DFT results

Compound & Space group & Case & Method & Remark & Result & lab value \\
\hline
C$_2$GeO$_6$ & C222 & - & DFT (LDA) & - & heat of formation -1.2 eV/atom & - \\
ordered Sn$_{0.25}$Ge$_{0.375}$Si$_{0.375}$ & P1 & Sb-on-Ge substitution (Sb$_\text{Ge}$) (site 2 of 6), sublattice concentration 1/12 & PET-OMAD-S (machine-learned potential) & - & substitution energy E$_{sub}$ 0.5 eV & - \\
GeSi2N4 & I-42d & - & RPBE+D3 & - & computed widest DOS gap near the Fermi level E$_F$ 3.386 eV; computed energy gap between occupied and unoccupied states 3.386 eV & - \\
NbO$_4$Y & P2/c & N-on-O substitution (N$_\text{O}$) (4-fold site), 6.25% N doping & DFT (r2SCAN) & - & total magnetization of the cell 1 Bohr magnetons; highest spin magnetic moment among all atomic sites 0.514 Bohr magnetons & - \\
S$_4$SnZr & P2/m & - & r2SCAN+rVV10 & - & atomic volume 23 Å³/atom & - \\
Li6F5Cl & P2/m & S substituting for F (site 2 of 3), 1 in 10 & revPBE & doubtful & total magnetization of the cell 0.077 Bohr magnetons; highest spin magnetic moment among all atomic sites 0.033 Bohr magnetons & - \\
C$_5$GeSi$_5$Sn & Cm & - & PET-OMat-S (machine-learned potential) & - & maximum zone-centre phonon frequency ω$_{max}$ of the modelled cell 1044 cm⁻¹ & - \\
Ba3SrSi8 & C2/m & In substituting for Si (site 3 of 4), 1 in 24 & DFT-PBEsol & - & lattice parameter a 12.52 Å; cell length b 4.062 Å; cell parameter along the c axis 12.49 Å; average of the 3 shortest interatomic distances from the doping site 2.566 Å; volume change per atom 1.631 % & - \\
GaIn$_2$P$_2$Sb & P3m1 & - & PET-MAD-S 1.6 (machine-learned potential) & - & C44 26.41 GPa; ν$_{VRH}$ 0.291; empirical Vickers hardness estimate 4.110 GPa; polycrystalline P-wave velocity 4.299 km s⁻¹; speed of sound (shear waves, polycrystal) 2.334 km s⁻¹; Debye temperature from elastic constants 259.2 K & - \\
ordered Sn$_{0.4}$Ge$_{0.6}$ & Cm & - & DFT (LDA) & - & D(E) averaged from about 0.4 eV below to about 0.4 eV above E$_F$ 0.069 states/eV per atom & - \\
FeB-type HfSi & Pnma & - & rev-vdW-DF2 & doubtful: it includes the strain energy of another functional's geometry & heat of formation -0.8 eV/atom & formation enthalpy = -34 kcal/mol (298 K, listed as formation energy) \\
CdPbTe$_2$ & R-3m & (11-20) facet, 8.8 Å thick film & DFT-PBEsol & - & conduction band minimum below the vacuum level 4.2 eV & - \\
2H-SnS2 & P-3m1 & - & PBE+D3(BJ) & - & computed direct gap E$_g$,dir 1.611 eV & smallest direct gap = 2.88 eV (CdI2 type (C6), direct transition, optical absorption) \\
AlCo$_2$Si$_2$ & P-3m1 & - & DFT-PBEsol & doubtful: it includes the strain energy of another functional's geometry & heat of formation -0.6 eV/atom & - \\
wurtzite SZn & P6$_3$mc & (11-20) facet, 7.7 Å thick film & DFT (LDA) & doubtful: it includes the strain energy of another functional's geometry & surface formation energy 0.6 J/m^2 & - \\
Bi$_2$GeSe$_2$Te$_2$ & R3m & sheet, 1-layer & PET-OMAD-S (machine-learned potential) & doubtful: it includes the strain energy of another functional's geometry & heat of formation -0.2 eV/atom & - \\